First-principles data

bare AlN(10-10) surface, surface Al atom (bonded to 3 N; 2.8 Å below the adsorbate-free surface's top heavy atom) beside intact adsorbed BF3, adsorbed at a surface density of 1.08 × 10¹⁴ per cm²
functional: r²SCAN+rVV10
remark: at best metastable, as a reacted form is lower; a bond of the surface opens
Al–N bond length: 1.82 Å